First-principles data

- cubic GdPt4In in F-43m: PBEsol, harmonic PBEsol frequency of the lowest zone-center optical mode (imaginary given as negative) -34 1/cm, highest Γ-point phonon frequency without LO-TO splitting (PBEsol) 244 1/cm, lowest phonon frequency at cell-doubling q-points (PBEsol, negative if imaginary) -38 1/cm, PBEsol frequency of the most unstable phonon mode (negative, or 0 if no mode is unstable) -38 1/cm, ω_max (PBEsol phonons) 244 1/cm
- monoclinic Rh3PS4 in Cc: DFT (r2SCAN) shear modulus 86 GPa, tensile modulus 217 GPa